According to DFT (r2SCAN), a Zn atom (bonded to 4 O; 2.68 Å from the defect) at an O vacancy holding one H (charge +1; as H on metal; the missing O was bonded to 1 In and 3 Zn; nearest metals Zn at 1.7 Å, In at 2.1 Å, Zn at 2.2 Å, Zn at 2.5 Å and Zn at 3.1 Å) in In-Zn-O in the amorphous phase (In:Zn at. ratio 1:3) (remark: not checked against measurements; a learned potential made the glass; without the cell's charged background, about 0.2 eV higher per unit of positive charge; with the core hole its sign may differ) has an initial-state ΔBE(Zn 1s) vs. the Zn mean in the defect-free film of 0.37 eV and an initial-state Zn 1s core-level binding energy shift relative to the same atom in the defect-free structure of 0.02 eV. According to PBEsol ΔSCF on r2SCAN+rVV10 geometries, a C atom (in C2CoNO3; bonded to O and Co, and to Rh of the surface; one of 2 alike) of reacted Co(CO)3(NO) (split into C2CoNO3 (on Rh) and CO (on Rh)) on clean (111) surface of rhodium (adsorption density 1.01 nm⁻²) (remark: not checked against measurements; other products may be lower) has a C 1s BE shift (adsorbate-free surface WF added, ref. C bound to O and Co in Co(CO)₃(NO) gas) of -2.90 eV. At the hybrid DFT (HSE06) level, near-interfacial V_O defect with one Cl atom added, a-Al₂O₃ on a-InGaZnO₄ (at a depth of 6.4 Å in amorphous InGaZnO₄ from interface 1) (remark: one site in one model; the defect moves or rebonds away from this site; a lower structure may be missing; includes a wider rearrangement of the stack; not checked against measurements) shows a passivation energy with respect to molecular Cl₂ for E_F at midgap of amorphous InGaZnO₄ (exothermic < 0) of 0.43 eV and a passivation reaction energy with HCl as source and 1/2 H₂ as by-product, E_F at mid-gap of amorphous InGaZnO₄ (negative if exothermic) of 1.41 eV. According to DFT (r2SCAN), a free-standing 1.84 nm thick (110) film of Al2 Cu1 (I4/mcm) (17 atomic layers, Al termination on both faces, as-cut d_12 = 1.35 Å to the subsurface Al layer, ordered H overlayer on the top face, coverage 4.9 atoms nm⁻²) has a relaxed interlayer distance between layers 1 and 2 from the top of 1.411 angstrom, a relaxed interlayer distance between layers 2 and 3 from the top of 0.688 angstrom and a relaxed interlayer distance between layers 3 and 4 from the top of 0.805 angstrom.